With r2SCAN+rVV10 with HSE06 band edges, we obtain for the Ca_Mo defect in 2H-MoS₂ (P6₃/mmc) (in the growth limit that most favours this defect) (remark: further charges may be stable) a formation energy for E_F in the middle of the band gap of 4.53 eV.